Formula  System  Theory  Remark  Quadrupole coupling eQVzz/h of ⁶⁷Zn [MHz]  Field-gradient asymmetry η  Net spin on the atom (in its Voronoi cell) [electrons]  Net p spin on the atom (in its PAW sphere) [electrons]  Net d spin on the atom (in its PAW sphere) [electrons]
zinc(II) oxide  oxygen vacancy defect (Vac_O), charge +1, spin 1/2, about C3v symmetry, nucleus: Zn with 4 O at 1.96 to 2.01 Å, 5.26 Å from the atom with the most spin, mean of 3 alike  HSE06  this charge is never the stable one  7.99  0.27  0.002  0.001  0.001